DFT results

Calculations on the (100) surface of Cu2InAlS4 (I-42m) (8.1 Å film) with r²SCAN yield a mean distance to the nearest neighbour of 2.289 Å, a distance between the film's outermost nuclei of 7.696 Å and a shortest distance between two atoms of 2.197 Å. With r²SCAN, we obtain for a (010)-oriented Ag2SnSe3 surface (Imm2, No. 44) (18.9 Å film) a mean distance to the nearest neighbour of 2.556 Å, a distance between the film's outermost nuclei of 17.13 Å and a shortest distance between two atoms of 2.490 Å. Calculations on an ultrathin sheet of Mg2VI6 (P-31m, No. 162) (2 layers) with HSE06+D3 yield a mean distance to the nearest neighbour of 2.871 Å, a height between the outermost atoms of 10.25 Å and a mean spacing of the layers of 6.968 Å. With r²SCAN, we obtain for a (11-20)-oriented Ta3Cu2Al3 surface (P3m1, No. 156) (10.9 Å film) a mean distance to the nearest neighbour of 2.546 Å, a distance between the film's outermost nuclei of 8.912 Å and a shortest distance between two atoms of 2.441 Å. With GGA-PBEsol, we obtain for a (100) surface slab of Ru5Rh (about 12 Å thick ({10-11} on the underlying hexagonal axes), with Ag for the outermost Ru) a mean distance to the nearest neighbour of 2.599 Å, a height between the outermost atoms of 11.12 Å and a distance from a replaced site to the nearest atom of the rest of the film of 2.673 Å. Calculations on the (11-20) surface of BaLaPd2P2 (P-3m1) (8.4 Å film) with r²SCAN yield a mean distance to the nearest neighbour of 2.634 Å, a distance between the film's outermost nuclei of 6.664 Å and a shortest distance between two atoms of 2.367 Å. Calculations on a (110)-oriented MgCdSSe surface (P4/mmm, No. 123) (13.6 Å film) with HSE yield a mean distance to the nearest neighbour of 2.652 Å, a distance between the film's outermost nuclei of 11.45 Å and a shortest distance between two atoms of 2.480 Å. With r²SCAN, we obtain for a (10-11)-oriented Li2SrAg2P2 surface (R-3m, No. 166) (11.0 Å film) a mean distance to the nearest neighbour of 2.593 Å, a distance between the film's outermost nuclei of 10.17 Å and a shortest distance between two atoms of 2.447 Å. With r²SCAN, we obtain for a (110)-oriented Y2NiZn surface (Fm-3m, No. 225) (9.7 Å film) a mean distance to the nearest neighbour of 2.740 Å, a distance between the film's outermost nuclei of 7.590 Å and a shortest distance between two atoms of 2.645 Å. Calculations on the (010) surface of Ru2CoNiGe4 (Cm) (7.5 Å film) with r²SCAN yield a mean distance to the nearest neighbour of 2.360 Å, a distance between the film's outermost nuclei of 6.195 Å and a shortest distance between two atoms of 2.299 Å. With HSE, we obtain for a (10-10)-oriented MgCd2Se3 surface (P-3m1, No. 164) (13.7 Å film) a mean distance to the nearest neighbour of 2.614 Å, a distance between the film's outermost nuclei of 13.89 Å and a shortest distance between two atoms of 2.479 Å. With GGA-PBEsol, we obtain for the (010) surface of YNbO4 (yttrium niobate) (P2/c, No. 13) (5.4 Å film) a mean distance to the nearest neighbour of 1.901 Å, a distance between the film's outermost nuclei of 4.622 Å and a shortest distance between two atoms of 1.838 Å. With r²SCAN, we obtain for a (010)-oriented InGa2AsSb2 surface (Cm, No. 8) (8.6 Å film) a mean distance to the nearest neighbour of 2.550 Å, a distance between the film's outermost nuclei of 7.278 Å and a shortest distance between two atoms of 2.422 Å. With r²SCAN, we obtain for the (100) surface of LaAuAgGe2 (I-4m2) (4.4 Å film) a mean distance to the nearest neighbour of 2.707 Å, a distance between the film's outermost nuclei of 3.061 Å and a shortest distance between two atoms of 2.572 Å. Calculations on a (010)-oriented Ti2W surface (P21/m, No. 11) (4.5 Å film) with r²SCAN yield a mean distance to the nearest neighbour of 2.570 Å, a distance between the film's outermost nuclei of 2.144 Å and a shortest distance between two atoms of 2.511 Å. With rev-vdW-DF2, we obtain for a sheet of VS2 (Cmce) (3 layers) a mean distance to the nearest neighbour of 2.348 Å, a height between the outermost atoms of 14.76 Å and a mean spacing of the layers of 5.890 Å.